- tetragonal GaGe2Sb(110) surface in No. 122, 10.4 Å film: r2SCAN+SOC work function 4.5 eV
- Mg5In4Al in P4/mmm, (110) surface, 6.8 Å film: r2SCAN meta-GGA work function 3.9 eV
- orthorhombic Pd5Ag(010) surface in No. 65, 17.6 Å film: rev-vdW-DF2 work function 5.2 eV
- B1 yttrium antimonide(001) surface, 9.2 Å film: DFT (PBEsol) work function 4.0 eV
- Ba5CaMg4 in P4/mmm, (110) surface, 12.2 Å film: HSE06 hybrid DFT work function 2.4 eV
- HfCuZn in P-6m2, (11-20) surface, 6.4 Å film: TASK work function 4.2 eV
- rhombohedral Mg3Hf2(11-20) surface in No. 166, 7.9 Å film: MS0 work function 3.4 eV
- MgRh3In2 in Cmmm, (010) surface, 13.4 Å film: DFT-LDA work function 4.7 eV